Computed values

Crystal & Theory & First-neighbor distance to Ag at the foot of the step [Å] & q$_{B}$ at the foot of the step [e] & Size of the Hirshfeld local spin moment at the step foot [μ_B] \\
\hline
Al monomer at a close-packed step on Ag(100) & r2SCAN+rVV10 & 2.59 & 0.95 & 0.00 \\